First-principles data

Task: estimate the r2SCAN meta-GGA result for Mg5SeS4 (C2/m).
Answer: volume 18.2 Å³/atom